At the PBEsol level, LiBa4B3N6 (Im-3m) shows a density of 4.76 g/cm^3 and an energy above the convex hull of competing phases of 14 meV per atom. Experiment gives it a density of 4.564 g/cm³ (cubic, X-ray density).